Simulation summary

Crystal & Space group & Case & Functional & Remark & Result \\
\hline
ZrO2 & P42/nmc & tetragonal structure, in tension along [100], other stresses relaxed & r²SCAN & past the first instability in r2SCAN & min. phonon freq. (2.5% tensile strain, small-supercell q-points, excl. Γ acoustic modes, imaginary if < 0) -1.35 THz; min. phonon freq. (5% tensile strain, small-supercell q-points, excl. Γ acoustic modes, imaginary if < 0) -3.51 THz; min. phonon freq. (10% tensile strain, small-supercell q-points, excl. Γ acoustic modes, imaginary if < 0) -5.22 THz; min. phonon freq. (17.5% tensile strain, small-supercell q-points, excl. Γ acoustic modes, imaginary if < 0) -4.55 THz; min. phonon freq. (27.5% tensile strain, small-supercell q-points, excl. Γ acoustic modes, imaginary if < 0) -6.93 THz \\
iridium monosilicide & Pnma, orthorhombic & MnP prototype, b < a < c setting, pure shear stress on (001) along [010], other strains free to relax & r²SCAN & - & minimum phonon frequency over q-points commensurate with a small supercell at a shear strain of 12.2% (excluding acoustic modes at Γ, imaginary given as negative) 1.81 THz \\
Ag & Fm-3m & in shear on (111) along [-1-12], other stresses relaxed & r²SCAN & past the first instability in r2SCAN & minimum phonon frequency over q-points commensurate with a small supercell at a shear strain of 14% (excluding acoustic modes at Γ, imaginary given as negative) 0.95 THz; minimum phonon frequency over q-points commensurate with a small supercell at a shear strain of 21% (excluding acoustic modes at Γ, imaginary given as negative) -0.71 THz \\
ZnS & F-43m & in tension along [110], other stresses relaxed & r²SCAN & - & min. phonon freq. (20% tensile strain, small-supercell q-points, excl. Γ acoustic modes, imaginary if < 0) 1.81 THz \\
zinc(II) selenide & F$\bar{4}$3m, cubic & shear plane (111), shear direction [1$\bar{1}$0], remaining stresses zero & r²SCAN & - & minimum phonon frequency over q-points commensurate with a small supercell at a shear strain of 35% (excluding acoustic modes at Γ, imaginary given as negative) 1.02 THz \\
Co & Fm-3m & in shear on (111) along [-1-12], other stresses relaxed & PBEsol & past the first instability in PBEsol & minimum phonon frequency over q-points commensurate with a small supercell at a shear strain of 17.5% (excluding acoustic modes at Γ, imaginary given as negative) -1.80 THz; minimum phonon frequency over q-points commensurate with a small supercell at a shear strain of 21% (excluding acoustic modes at Γ, imaginary given as negative) -2.92 THz \\
tungsten monocarbide & P$\bar{6}$m2, hexagonal & WC-type phase, under pure shear stress on (11$\bar{2}$2) along [$\bar{1}$$\bar{1}$23] & r²SCAN & - & minimum phonon frequency over q-points commensurate with a small supercell at a shear strain of 24.5% (excluding acoustic modes at Γ, imaginary given as negative) 3.28 THz \\
molybdenum monophosphide & P$\bar{6}$m2, hexagonal & WC-type phase, under pure shear stress on (0001) along [2$\bar{1}$$\bar{1}$0] & r²SCAN & past the first instability in r2SCAN & minimum phonon frequency over q-points commensurate with a small supercell at a shear strain of 24.5% (excluding acoustic modes at Γ, imaginary given as negative) -2.11 THz \\